DFT results

Within PBE0-D3(BJ)//ωB97X-D3(BJ), the gas-phase dissociation Ru(N2) → Ru + N2 (remark: not checked against measurements; an atom's spin-orbit lowering may be too small) is found to have a dissociation energy at 0 K of 0.69 eV.
Within RPBE, W5Si3 (space group I4/mcm, no. 140) is found to have a cell parameter a of 9.7088 Å and a c of 5.0018 Å. As measured, it has a = 9.64, c = 4.93 Å (body-centered tetragonal, X-ray diffraction).